DFT results

Q: What does DFT (PBEsol) give for wurtzite InAs (#186) ((0001) in-plane biaxial strain of +0.5%)?
A: The energy relative to the unstrained structure is 0.365 meV/atom and the mean biaxial stress (tension positive) is 0.589 GPa.

Q: What does PET-OMat-S (machine-learned potential) give for CoCr2O4 (F-43m) (-2.25% biaxial strain in the (111) plane, other dimensions held)?
A: The energy relative to the unstrained structure is 14.10 meV/atom and the mean biaxial stress (tension positive) is -9.460 GPa.

Q: What does PBE+D3(BJ) give for Ta2WMoSe8 (P3m1) (+3% biaxial strain in the (0001) plane)?
A: The energy relative to the unstrained structure is 23.18 meV/atom and the mean biaxial stress (tension positive) is 5.862 GPa.

Q: What does PET-OMAD-S (machine-learned potential) give for B2 ScAl (Pm-3m) (+4.5% biaxial strain in the (111) plane)?
A: The energy relative to the unstrained structure is 42.79 meV/atom and the mean biaxial stress (tension positive) is 7.377 GPa.

Task: estimate the MACE-MPA-0 (machine-learned potential) result for W$_{2}$MoSi$_{6}$ (tungsten molybdenum silicide) (#69) ([001] axis strained uniaxially by +0.75%).
Answer: energy relative to the unstrained structure 1.282 meV/atom and uniaxial stress (tension positive) 4.046 GPa

Q: What does DFT (PBE) give for rocksalt NaBr (#225) ([001] axis strained uniaxially by +1%)?
A: The energy relative to the unstrained structure is 0.139 meV/atom and the uniaxial stress (tension positive) is 0.339 GPa.

Task: estimate the PET-MAD-S 1.6 (machine-learned potential) result for a sheet of Ti2Sn2S7Se (+0.8% uniaxial strain along a shortest lattice vector).
Answer: energy relative to the unstrained structure 0.498 meV/atom and uniaxial stress as force per unit width (positive for tension) 0.534 N/m

Task: estimate the PET-MAD-S 1.6 (machine-learned potential) result for ordered K$_{0.6}$Na$_{0.4}$Cl (#71) ([010] axis strained uniaxially by +0.5%).
Answer: energy relative to the unstrained structure 0.103 meV/atom and uniaxial stress (tension positive) 0.233 GPa

Task: estimate the DFT (PBEsol) result for LiF (lithium fluoride) (#225) (+1% [001] uniaxial strain, lateral dimensions fixed).
Answer: energy relative to the unstrained structure 0.283 meV/atom and uniaxial stress (tension positive) 1.184 GPa

Task: estimate the DFT (PBE) result for ordered Si$_{0.125}$Ge$_{0.875}$ (#25) (sheared by +1.5% between the [100] and [010] axes).
Answer: energy relative to the unstrained structure 0.440 meV/atom and shear stress τ 0.503 GPa

Q: What does PET-OMat-S (machine-learned potential) give for Ti$_{2}$TaW$_{3}$ intermetallic (#156) ((0001) in-plane biaxial strain of +0.8%)?
A: The energy relative to the unstrained structure is 1.609 meV/atom and the mean biaxial stress (tension positive) is 1.895 GPa.

Task: estimate the DFT (PBE) result for ordered AlSb$_{0.25}$As$_{0.75}$ (#215) (under biaxial strain of +2.25% in the (001) plane, other dimensions fixed).
Answer: energy relative to the unstrained structure 10.33 meV/atom and mean biaxial stress (tension positive) 2.848 GPa